When RbFe12Si16O48 (space group C2) is calculated with r2SCAN+U+rVV10, the bulk modulus is 63 GPa.
We ran r²SCAN on vanadyl arsenate (VAsO5) (space group P1) and found that its bulk modulus is 17 GPa.